Crystal, Symmetry, System, Functional, Result
ordered Ni2Ge0.5Sn0.5, "P-6m2, no. 187", at 5 GPa, PET-OMAD-S (machine-learned potential), volume 12.1 Å³/atom
Pt3Zn3AlSn, "Amm2, no. 38", -, PW91, density of states within about 0.2 eV of the Fermi level 0.296 states/eV per atom